Calculations on the gas-phase reaction GeCl3(NH2) → GeCl3 + NH2 with PBE0-D3(BJ) yield a d(Ge-N) to the leaving ligand in the reactant of 1.799 angstrom, a total Wiberg-Mayer bond order to the leaving ligand of 0.92, a reciprocal of the compliance constant of the bond that breaks of 350 N/m, a sum of Bader atomic charges over the leaving ligand in the reactant of -0.45 e and an electronic bond dissociation energy without fragment relaxation of 355 kJ mol⁻¹. Calculations on the gas-phase reaction GeH2(NMe3) → GeH2 + NMe3 with PBE0-D3(BJ) yield a d(Ge-N) to the leaving ligand in the reactant of 2.159 angstrom, a total Wiberg-Mayer bond order to the leaving ligand of 0.51, a reciprocal of the compliance constant of the bond that breaks of 100 N/m, a sum of Bader atomic charges over the leaving ligand in the reactant of 0.12 e and an electronic bond dissociation energy without fragment relaxation of 136 kJ mol⁻¹. With PBE0-D3(BJ), we obtain for the gas-phase reaction Ge(NMe2)3 → Ge(NMe2)2 + NMe2 a d(Ge-N) to the leaving ligand in the reactant of 1.858 angstrom, a total Wiberg-Mayer bond order to the leaving ligand of 0.90, a reciprocal of the compliance constant of the bond that breaks of 247 N/m, a sum of Bader atomic charges over the leaving ligand in the reactant of -0.49 e and an electronic bond dissociation energy without fragment relaxation of 158 kJ mol⁻¹.